| formula | symmetry | case | theory | remark | result |
|---|---|---|---|---|---|
| Ge | - | vacancy neighboring C at a substitutional site, at the measured lattice, charge -3, spin 1/2, about Cs symmetry, nucleus: Ge with 4 Ge at 2.45 to 2.49 Å, 3.54 Å from the atom with the most spin, mean of 2 alike | r2SCAN on HSE06 geometries | the isotropic part lacks core polarization | ⁷³Ge Fermi contact hyperfine interaction -15.4 MHz; b(⁷³Ge) (hyperfine tensor with A∥ = a + 2b) -2.75 MHz |
| InAl<sub>3</sub>P<sub>4</sub> | P-43m, cubic | Be replacing In, ordered alloy | DFT-HSE06 | - | d<sub>min</sub>(Be–P), q = -1 2.23 Å; Be dopant offset from the lattice site at q = -1 0.01 Å |
| nonpolar o-phase (Pbcn) HfO<sub>2</sub> (011) film with 8 layers of metal ions and vacuum on both sides | - | planes indexed using lattice constants 4.9, 5.7, 5.2 Å, after adsorption of 2 H<sub>2</sub>O on each face of the 38 Å² cell | one-shot HSE06 on r2SCAN+rVV10 orbitals and geometries | not checked against measurements; sensitive to the arrangement of H; the k-mesh can miss a band edge | bulk-referenced EA on the higher-vacuum-level side of the slab 1.72 eV; depth of the bulk conduction band minimum below vacuum on the lower-vacuum-level side 1.69 eV |
| amorphous oxide of In and Zn in the atomic ratio 5:1 | - | O atom (bonded to 4 In; 3.90 Å from the defect) at an O vacancy (charge 0; the missing O was bonded to 3 In; nearest metals In at 1.7 Å, In at 1.8 Å, In at 2.1 Å, In at 3.5 Å and In at 3.8 Å) | DFT-r2SCAN | such values missed their lab check; a learned potential made the glass; it may ionize in a larger cell; the sign means little, as η is near 1 | ¹⁷O quadrupole coupling C_Q (eQV_zz/h) -2.18 MHz; electric field gradient asymmetry parameter 0.91 |
| rutile TiO<sub>2</sub> | - | Rh replacing Ti, charge +1, spin 1, about Cs symmetry, nucleus: O with 1 Rh at 1.82 Å and 2 Ti at 2.15 to 2.16 Å, 1.82 Å from the atom with the most spin | r2SCAN on HSE06 geometries | - | ¹⁷O NQCC -4.03 MHz; Voronoi spin population of the atom 0.387 electrons |
| V_S + H near the interface of amorphous HfO<sub>2</sub> on single-layer MoS<sub>2</sub> | - | within 1L MoS<sub>2</sub>, 1.5 Å away from interface no. 1 | HSE06+D3(BJ) | one site in one model; the passivant doesn't stay bonded at the defect; its depth differs with its charge | M<sub>tot</sub> (spin) for charge state -1 2 Bohr magnetons; minimum bond length at the H atom (H–O bond), charge state -1 0.973 Å; net atomic charge on the H atom from IAO population analysis, charge state -1 0.35 e; peak single-atom spin from Hirshfeld population analysis, on Mo, in the -1 charge state 0.67 Bohr magnetons |
| α-quartz SiO<sub>2</sub> | - | S replacing O neighboring Ge replacing Si, charge -1, spin 1/2, about C1 symmetry, nucleus: O with 2 Si at 1.60 to 1.62 Å, 4.24 Å from the atom with the most spin | DD-PBE0 on HSE06 geometries | a lower, rearranged state exists | ¹⁷O Fermi contact term -5.80 MHz; ¹⁷O dipolar hyperfine coupling T (A∥ = a<sub>iso</sub> + 2T) -1.02 MHz; ¹⁷O NQCC -5.10 MHz; Voronoi spin population of the atom 0.006 electrons |
| amorphous Ta2O5 with 4.7 OH per nm² | - | C atom (in C3H9Si; bonded to 3 H and Si; one of 3 alike) of reacted SiMe3Cl (split into C3H9Si (on O) and Cl (with no bond to the surface)), coverage 0.79 per nm² | r2SCAN ΔSCF on r2SCAN+rVV10 geometries | its lab check passed, but had no case like this; one small patch, and a learned potential made the glass; the surface is metastable, as it has a lower form; other products may be lower | C 1s core-level binding energy (CLBE, from the surface's pre-adsorption vacuum level, aligned to one measured peak) 288.20 eV |
| Si(111), with one H on each top Si atom, then modified (added HCl: 5.2 per nm²) | - | recoil ejection of H from the surface, kick along the outward normal to the H atom, which has 1 H-Si bond to the surface and lies 2.27 Å below the highest atom, 1.15 nm² cell at 0 K | DFT-r2SCAN | Bader's method divides the host's own bonds unreliably | mean Bader charge ⟨q_Si⟩ of its bonding partners before the recoil 1.49 e |
| hydroxylated monoclinic ZrO<sub>2</sub>(-111) surface carrying 4.5 bridging OH per nm² | - | ordered monolayer of the silanetriol C4H12O3Si (O-H* + R-Si(OH)3 → O-Si(OH)2R* + H2O, R = butyl) | optB88-vdW on rev-vdW-DF2 geometries | not checked against measurements; the silanes aren't cross-linked; a small difference, which magnifies errors; at one density or more, includes a rearrangement of the surface; at one density or more, protons moved, so the layer isn't quite the equation's product | energy change per molecule added on taking the packing density from 2.25 to 4.51 per nm² (negative if energy is released) -1.1 eV |
| vapor-phase ligand metathesis of SiF<sub>4</sub> with SiCl<sub>4</sub> giving SiClF<sub>3</sub> and SiCl<sub>3</sub>F | - | - | r2SCAN-D4//ωB97X-D3(BJ) | not checked against measurements | enthalpy barrier at 298 K with respect to the free reactants on the singlet potential energy surface 165.7 kJ mol⁻¹ |
| Sc at a Σ = 19 (116)[1-10] symmetric tilt GB in body-centred cubic Mo | - | Mo-site substitution at the loosest site, GB area per solute 0.61 nm² | DFT-r2SCAN | this method missed its lab check | E<sub>seg</sub> relative to a substitutional site in bulk Mo (negative if bound) -1.26 eV |
| cyclo[CH<sub>2</sub>CH<sub>2</sub>CHCHCH] surface species on iridium (100) | - | - | rev-vdW-DF2 | - | nearest-neighbour C_ads–Ir_surf distance 2.12 Å; nearest-neighbour H_ads–Ir_surf distance 1.88 Å; d<sub>max</sub>(C-C) within the adsorbate 1.53 Å; length of the C–H bond in the adsorbed state 1.17 Å |
| 4H-SiC | - | H interstitial neighboring a Si antisite on the C site, at a hexagonal (h) C lattice site, total spin moment 1 μB in the 0 charge state and 0 μB in the -1 charge state, a metastable rather than ground state in the -1 charge state | DFT-r2SCAN | one charge is never the lowest (negative U); such values missed their lab check | Franck–Condon relaxation energy in charge state 0 after a vertical transition from charge state -1 0.75 eV; Huang-Rhys parameter for charge state 0, from the relaxed geometry of charge state -1 9.1; effective phonon energy ħΩ in charge state 0, along the 0/-1 configuration coordinate 79 meV; Franck–Condon relaxation energy in charge state -1 after a vertical transition from charge state 0 0.77 eV; Huang-Rhys parameter for charge state -1, from the relaxed geometry of charge state 0 9.6; effective phonon energy ħΩ in charge state -1, along the 0/-1 configuration coordinate 78 meV |
| the gas-phase protolysis MoH2(EtCp)2 + HCOOH → MoH(EtCp)2(HCOO) + H2 | - | - | r2SCAN-D4//ωB97X-D3(BJ) | the same calculation in ωB97M-V missed its lab check on activation energies | enthalpy barrier at 298 K with respect to the free reactants on the singlet potential energy surface 120.3 kJ mol⁻¹ |
| prereaction complex for the ligand exchange TiHBr<sub>3</sub>(g) + AlH<sub>3</sub>(g) → TiH<sub>2</sub>Br<sub>2</sub>(g) + AlH<sub>2</sub>Br(g) | - | singlet spin state | ωB97X-D3(BJ) | - | distance between the Al and Br atoms that become bonded in the reaction 3.95 Å; Al-Br MBO (bond formed on reaction) 0.00 |